Relaxed structures from a DFT study of Sb substituting for Si at the coincidence interface of tetragonal MoSi2(110) with Ti(0001)

They can include metastable forms and reference structures, such as a clean host or a free molecule. Learned potentials proposed many of the starting structures, and made any amorphous part.

A periodic cell (Mo24Si48Ti36), relaxed in r2SCAN with the first 21 atoms held:
108
Lattice="9.0347 0 0 4.4959 7.8367 0 -0.3944 -0.2284 22.7739" pbc="T T T"
Ti 10.515 4.364 19.083
Ti 2.944 1.772 19.324
Ti 8.995 6.924 19.324
Ti 9.066 1.795 19.374
Ti 4.445 4.382 19.382
Ti 7.566 4.385 19.374
Ti 12.007 6.927 19.382
Ti 5.987 1.741 19.536
Ti 5.987 6.974 19.546
Si 1.507 1.673 21.552
Si 3.768 3.001 21.553
Si 8.192 3.019 21.574
Mo 10.505 4.358 21.635
Si 3.793 5.704 21.577
Si 8.194 5.726 21.552
Si 10.471 7.027 21.553
Mo 8.253 0.445 21.748
Mo 5.99 4.352 21.748
Mo 3.745 0.443 21.766
Si 5.981 1.738 21.974
Si 6.003 6.984 21.979
Si 9.787 3.942 1.083
Si 12.014 5.232 1.083
Si 3.04 0.034 1.239
Si 7.527 0.011 1.157
Si 5.239 1.308 1.238
Si 9.78 1.329 1.158
Mo 3.002 2.631 1.155
Mo 7.544 2.643 1.213
Si 5.252 3.939 1.157
Si 7.517 5.237 1.158
Mo 5.227 6.534 1.211
Mo 9.769 6.546 1.155
Mo 8.654 0.669 3.443
Si 1.884 1.99 3.423
Si 4.113 3.281 3.427
Si 8.642 3.279 3.448
Mo 6.384 4.588 3.443
Mo 10.9 4.587 3.416
Si 4.121 5.893 3.432
Si 8.657 5.895 3.423
Si 6.364 7.193 3.447
Si 10.886 7.187 3.427
Mo 4.14 0.672 3.452
Si 6.411 1.987 3.452
Si 3.026 0.026 5.696
Si 7.537 0.029 5.719
Si 0.735 1.32 5.714
Si 5.268 1.324 5.701
Mo 3.003 2.624 5.692
Mo 7.525 2.632 5.713
Si 5.273 3.938 5.719
Si 9.777 3.936 5.669
Si 2.979 5.232 5.667
Si 7.504 5.233 5.714
Mo 5.252 6.548 5.68
Mo 9.764 6.55 5.691
Mo 4.156 0.68 7.922
Mo 10.911 4.593 7.86
Si 4.141 5.904 7.895
Si 6.344 7.18 7.895
Mo 8.64 0.668 7.986
Si 1.86 1.996 8.012
Si 8.588 3.247 7.979
Si 4.138 3.272 7.978
Mo 6.377 4.576 7.986
Si 8.651 5.871 8.012
Si 10.891 7.213 7.978
Si 6.397 1.979 8.102
Si 2.982 0 9.917
Si 2.98 5.232 9.938
Mo 5.238 6.54 10.139
Mo 3.011 2.622 10.194
Ti 9.768 3.931 10.222
Mo 9.766 6.559 10.195
Si 5.169 1.268 10.347
Si 7.56 -0.073 10.353
Si 0.825 1.244 10.434
Mo 7.48 2.606 10.415
Si 5.196 4.008 10.352
Si 7.484 5.347 10.434
Ti 2.915 -0.035 12.339
Ti 2.954 5.219 12.392
Ti -0.072 0.1 12.628
Ti 6.099 0.193 12.551
Ti 4.699 2.608 12.552
Ti 10.374 2.601 12.647
Ti 6.045 5.139 12.626
Ti 8.914 5.117 12.649
Si 7.531 2.636 12.907
Ti 3.026 1.667 14.737
Ti 8.946 7.048 14.734
Ti 4.394 4.391 14.786
Ti 10.607 4.416 14.8
Ti 11.986 6.879 14.789
Ti 6.055 7.012 14.798
Ti 8.91 1.744 14.894
Ti 6.039 1.768 14.881
Ti 7.44 4.274 14.896
Ti 1.52 2.597 17.021
Ti 9.003 5.28 17.019
Ti 2.972 -0.006 17.098
Ti 6.031 0.027 17.134
Ti 4.525 2.634 17.133
Ti 3.042 5.266 17.08
Ti 0.041 -0.035 17.152
Ti 7.474 2.6 17.217
Ti 5.982 5.304 17.154

A slab (Mo24SbSi47Ti36, net moment 9.2 μB), relaxed in r2SCAN with the first 21 atoms held:
108
Lattice="9.0347 0 0 4.4959 7.8367 0 0 0 33.43" pbc="T T F"
Ti 10.516 4.363 13.016
Ti 2.945 1.771 13.257
Ti 9.066 1.794 13.306
Ti 4.446 4.381 13.315
Ti 7.566 4.384 13.306
Ti 8.995 6.923 13.257
Ti 12.007 6.926 13.315
Ti 5.987 1.74 13.469
Ti 5.987 6.973 13.479
Si 1.507 1.672 15.484
Si 3.769 3 15.485
Si 8.193 3.018 15.507
Si 3.794 5.703 15.51
Si 8.194 5.725 15.484
Si 10.472 7.026 15.485
Mo 10.506 4.357 15.568
Mo 3.746 0.442 15.699
Mo 8.253 0.444 15.681
Mo 5.991 4.351 15.681
Si 5.982 1.737 15.907
Si 6.004 6.983 15.912
Sb 8.501 4.26 4.524
Ti 10.374 2.706 6.405
Ti 6.171 5.143 6.395
Ti 3.006 0.007 6.492
Ti 5.982 0.001 6.513
Ti 7.466 2.581 6.485
Ti 11.999 5.242 6.48
Ti 4.437 2.613 6.712
Ti 4.499 7.8 6.719
Ti 9.025 5.341 6.912
Ti 2.807 1.688 8.677
Ti 8.993 1.872 8.719
Ti 10.696 4.272 8.744
Ti 4.522 4.517 8.673
Ti 6.134 6.849 8.719
Ti 11.871 6.925 8.717
Ti 6.098 1.701 8.752
Ti 7.366 4.24 8.799
Ti 8.995 7.231 8.802
Ti 8.993 5.264 10.884
Ti 4.503 2.627 10.997
Ti 10.494 2.581 11.01
Ti 3.046 5.272 11.028
Ti 4.537 7.82 11.009
Ti 6.041 0.069 11.126
Ti 7.472 2.587 11.136
Ti 5.991 5.295 11.114
Ti 7.413 7.826 11.104
Si 9.393 3.713 17.794
Si 11.622 5.004 17.792
Si 4.845 1.079 17.948
Si 9.387 1.1 17.865
Mo 2.608 2.402 17.858
Mo 7.15 2.414 17.919
Si 4.858 3.71 17.865
Si 7.124 5.008 17.865
Mo 4.833 6.305 17.919
Mo 9.376 6.317 17.858
Si 7.139 7.64 17.949
Si 11.629 7.617 17.866
Mo 8.259 0.441 20.146
Si 1.488 1.76 20.133
Si 3.719 3.052 20.132
Mo 5.991 4.357 20.146
Mo 10.508 4.359 20.125
Si 8.262 5.665 20.134
Si 10.492 6.957 20.132
Mo 3.744 0.441 20.16
Si 6.014 1.756 20.166
Si 8.256 3.054 20.152
Si 3.724 5.662 20.153
Si 5.97 6.963 20.161
Si 4.866 1.091 22.422
Si 9.385 1.094 22.415
Mo 2.611 2.392 22.393
Mo 7.133 2.404 22.411
Si 4.868 3.709 22.403
Si 9.392 3.712 22.398
Si 7.118 5.009 22.415
Si 11.618 5.002 22.419
Mo 4.857 6.319 22.39
Mo 9.368 6.324 22.393
Si 7.118 7.628 22.417
Si 11.633 7.627 22.403
Mo 8.26 0.432 24.635
Mo 5.984 4.362 24.635
Mo 10.532 4.373 24.603
Mo 3.745 0.441 24.651
Si 1.474 1.783 24.721
Si 6.025 1.762 24.698
Si 3.717 3.04 24.694
Si 8.259 3.056 24.731
Si 8.274 5.641 24.721
Si 3.732 5.667 24.66
Si 5.979 6.968 24.668
Si 10.481 6.961 24.694
Mo 4.835 6.306 26.793
Si 9.373 1.035 26.932
Si 4.86 1.088 26.885
Mo 2.608 2.373 26.867
Mo 7.138 2.407 26.857
Si 4.875 3.738 26.896
Si 7.061 5.028 26.932
Si 11.615 5 26.86
Mo 9.35 6.331 26.867
Si 7.084 7.608 26.899
Si 11.662 7.618 26.896

A slab (Mo24SbSi47Ti36, net moment 10 μB), relaxed in r2SCAN with the first 21 atoms held:
108
Lattice="9.0347 0 0 4.4959 7.8367 0 0 0 33.43" pbc="T T F"
Ti 10.516 4.363 13.016
Ti 2.945 1.771 13.257
Ti 9.066 1.794 13.306
Ti 4.446 4.381 13.315
Ti 7.566 4.384 13.306
Ti 8.995 6.923 13.257
Ti 12.007 6.926 13.315
Ti 5.987 1.74 13.469
Ti 5.987 6.973 13.479
Si 1.507 1.672 15.484
Si 3.769 3 15.485
Si 8.193 3.018 15.507
Si 3.794 5.703 15.51
Si 8.194 5.725 15.484
Si 10.472 7.026 15.485
Mo 10.506 4.357 15.568
Mo 3.746 0.442 15.699
Mo 8.253 0.444 15.681
Mo 5.991 4.351 15.681
Si 5.982 1.737 15.907
Si 6.004 6.983 15.912
Ti 3.001 0.011 6.516
Ti 4.503 2.623 6.547
Ti 7.512 2.623 6.513
Ti 12.032 5.241 6.507
Ti 6.015 0.014 6.552
Ti 9.026 0.012 6.551
Ti 10.524 2.612 6.562
Ti 6 5.237 6.555
Ti 9.001 5.241 6.557
Ti 3.016 1.717 8.692
Ti 6.025 1.765 8.713
Ti 8.967 1.752 8.698
Ti 7.485 4.319 8.698
Ti 4.48 4.364 8.691
Ti 10.542 4.382 8.663
Ti 6.006 6.986 8.716
Ti 8.982 7.006 8.692
Ti 12.014 6.963 8.691
Ti 10.52 2.595 10.975
Ti 8.984 5.247 10.977
Ti 3.027 5.258 11.004
Ti 6.025 0.051 11.084
Ti 4.541 2.614 11.085
Ti 7.479 2.604 11.108
Ti 6.002 5.293 11.095
Ti 4.538 7.822 11.096
Ti 7.44 7.815 11.079
Si 9.393 3.713 17.793
Si 11.622 5.004 17.793
Si 4.845 1.079 17.948
Si 9.387 1.099 17.865
Mo 2.608 2.402 17.858
Mo 7.149 2.413 17.919
Si 4.857 3.709 17.865
Si 7.123 5.008 17.865
Mo 4.833 6.304 17.918
Mo 9.375 6.316 17.858
Si 7.139 7.64 17.95
Si 11.629 7.617 17.866
Mo 8.259 0.44 20.146
Si 1.488 1.759 20.133
Si 3.718 3.052 20.132
Mo 5.99 4.358 20.146
Mo 10.508 4.359 20.125
Si 8.261 5.665 20.133
Si 10.492 6.956 20.132
Mo 3.743 0.44 20.16
Si 6.014 1.756 20.165
Si 8.255 3.054 20.151
Si 3.724 5.662 20.155
Si 5.968 6.962 20.162
Si 4.863 1.089 22.422
Si 9.384 1.092 22.413
Mo 2.609 2.392 22.393
Mo 7.133 2.404 22.409
Si 4.87 3.708 22.404
Si 9.393 3.713 22.395
Si 7.115 5.009 22.413
Si 11.618 5.002 22.421
Mo 4.855 6.317 22.398
Mo 9.367 6.322 22.393
Si 7.115 7.626 22.418
Si 11.634 7.629 22.404
Mo 3.739 0.438 24.643
Mo 8.261 0.434 24.643
Mo 5.986 4.363 24.643
Mo 10.536 4.375 24.605
Si 1.484 1.783 24.718
Si 6.021 1.76 24.687
Si 3.719 3.035 24.691
Si 8.255 3.054 24.717
Si 8.279 5.65 24.718
Si 3.739 5.671 24.667
Si 5.968 6.962 24.687
Si 10.477 6.965 24.691
Mo 4.824 6.299 26.839
Si 9.352 1.048 26.919
Si 4.865 1.09 26.884
Mo 2.629 2.367 26.869
Mo 7.134 2.405 26.858
Si 4.885 3.709 26.895
Si 7.061 5.004 26.919
Si 11.572 4.975 26.858
Mo 9.355 6.353 26.869
Si 7.108 7.622 26.908
Si 11.643 7.641 26.895
Sb 9.45 3.746 28.265
